{"compound": "pristine monoclinic HfO2(001)", "system": "C atom (bonded to 2 H and C, and to O of the surface) of intact adsorbed C2H4, adsorption density 0.95 nm⁻²", "method": "PBEsol ΔSCF on r²SCAN+rVV10 geometries", "remark": "its lab check passed, but had no case like this; the surface is metastable, as it has a lower form; a bond of the surface opens", "C 1s binding energy (referenced to the vacuum level of the adsorbate-free surface, calibrated to one measured line) [eV]": 291.40}
{"compound": "Ru(0001), with a full layer of H in fcc hollows", "system": "C atom (in a molecule with no bond to the surface; bonded to H and 2 C; one of 4 alike) of intact adsorbed benzotriazole, coverage 0.99 per nm²", "method": "PBEsol ΔSCF on r²SCAN+rVV10 geometries", "remark": "its lab check passed, but had no case like this; a charge-transfer final state, so the main line may lie higher", "C 1s binding energy (referenced to the Fermi level, calibrated to one measured line) [eV]": 284.23}
{"compound": "Si(100)-(2×1), with one OH and one H on each dimer, and every OH on the same side of the row", "system": "C atom (in C3HCoNO4; bonded to O and Co; one of 3 alike) of reacted Co(CO)3(NO) (turned into C3HCoNO4 (with H from the slab, on Si)), coverage 0.85 per nm²", "method": "r²SCAN ΔSCF on r²SCAN+rVV10 geometries", "remark": "its lab check passed, but had no case like this; the surface is metastable, as it has a lower form; other products may be lower; less sure, as electrons probably drifted into a level that the hole pulls down", "C 1s binding energy (referenced to the vacuum level of the adsorbate-free surface, calibrated to one measured line) [eV]": 291.39}
{"compound": "α-cristobalite SiO2(101) slab with single (Q3) silanols at a coverage of 4.9 nm⁻²", "system": "C atom (in a molecule with no bond to the surface; bonded to 3 C and Ir) of intact adsorbed (1,3-cyclohexadiene)(methylcyclopentadienyl)iridium, adsorption density 0.61 nm⁻²", "method": "HSE06 ΔSCF on r²SCAN+rVV10 geometries", "remark": "its lab check passed, but had no case like this", "C 1s binding energy (referenced to the vacuum level of the adsorbate-free surface, calibrated to one measured line) [eV]": 290.44}
{"compound": "OH-terminated anatase TiO2(001) (4.7 terminal OH nm⁻²)", "system": "C atom (in C6H15O3Ti; bonded to 3 H and C; one of 3 alike) of the adsorbed product of the step O-H* + Ti(OEt)4 → O-Ti(OEt)3* + EtOH, adsorption density 0.78 nm⁻²", "method": "PBEsol ΔSCF on r²SCAN+rVV10 geometries", "remark": "its lab check passed, but had no case like this; the real surface's full reconstruction is left out; the product may have lower forms", "C 1s binding energy (referenced to the vacuum level of the adsorbate-free surface, calibrated to one measured line) [eV]": 290.22}
{"compound": "AlN(10-10), with one NH2 on each top Al and one H on each top N", "system": "C atom (bonded to 3 H and In; one of 3 alike) of intact adsorbed InMe3, coverage 1.08 per nm²", "method": "HSE06 ΔSCF on r²SCAN+rVV10 geometries", "remark": "its lab check passed, but had no case like this", "C 1s binding energy (referenced to the vacuum level of the adsorbate-free surface, calibrated to one measured line) [eV]": 287.51}
{"compound": "hydroxylated α-Al2O3 (0001) facet with bridge-bonded OH at a surface concentration of 15.3/nm²", "system": "C atom (in C2H7NSi; bonded to 3 H and N; one of 2 alike) of the adsorbed product of the step O-H* + O-SiH(NMe2)2* → (O)2SiH(NMe2)* + HNMe2 (earlier: SiH(NMe2)3 binds at O-H and loses NMe2 as HNMe2), adsorption density 0.73 nm⁻²", "method": "PBEsol ΔSCF on r²SCAN+rVV10 geometries", "remark": "its lab check passed, but had no case like this; the product may have lower forms", "C 1s binding energy (referenced to the vacuum level of the adsorbate-free surface, calibrated to one measured line) [eV]": 289.73}
{"compound": "bare β-Si3N4(0001)", "system": "C atom (bonded to 3 H and Al, and to Si of the surface) of intact adsorbed AlMe2(OiPr), coverage 0.67 per nm²", "method": "HSE06 ΔSCF on r²SCAN+rVV10 geometries", "remark": "its lab check passed, but had no case like this; the surface is metastable, as it has a lower form; at best metastable, as a reacted form is lower", "C 1s binding energy (referenced to the vacuum level of the adsorbate-free surface, calibrated to one measured line) [eV]": 291.18}
{"compound": "bare monoclinic ZrO2(-111)", "system": "C atom (bonded to 2 H, O and C; one of 4 alike) of intact adsorbed Si(OEt)4, coverage 0.75 per nm²", "method": "r²SCAN ΔSCF on r²SCAN+rVV10 geometries", "remark": "its lab check passed, but had no case like this", "C 1s binding energy (referenced to the vacuum level of the adsorbate-free surface, calibrated to one measured line) [eV]": 291.67}
{"compound": "fluorinated bixbyite Y2O3(111) slab with 3.1 bridge-site F atoms per nm² of surface", "system": "C atom (in C5HF6O2; bonded to 3 F and C; C-F 1.33 to 1.35 Å, C-C 1.54 Å) of reacted hexafluoroacetylacetone (enol) (split into C5HF6O2 (on Y) and H (on O)), adsorption density 0.52 nm⁻²", "method": "HSE06 ΔSCF on r²SCAN+rVV10 geometries", "remark": "its lab check passed, but had no case like this; other products may be lower; less sure, as electrons probably drifted into a level that the hole pulls down", "C 1s binding energy (referenced to the vacuum level of the adsorbate-free surface, calibrated to one measured line) [eV]": 297.77}
{"compound": "TiN(111) slab capped by a complete layer of NH in place of the next N plane", "system": "C atom (bonded to 3 F and C; C-F 1.35 to 1.36 Å, C-C 1.49 Å) of intact adsorbed hexafluoroacetylacetone (enol), adsorption density 1.08 nm⁻²", "method": "RPBE ΔSCF on r²SCAN+rVV10 geometries", "remark": "its lab check passed, but had no case like this; an idealized termination; a bond of the surface opens", "C 1s binding energy (referenced to the Fermi level, calibrated to one measured line) [eV]": 291.71}
{"compound": "bare wurtzite ZnO(10-10)", "system": "C atom (bonded to 3 H and C) of intact adsorbed EtSH, coverage 0.75 per nm²", "method": "HSE06 ΔSCF on r²SCAN+rVV10 geometries", "remark": "its lab check passed, but had no case like this; at best metastable, as a reacted form is lower", "C 1s binding energy (referenced to the vacuum level of the adsorbate-free surface, calibrated to one measured line) [eV]": 290.79}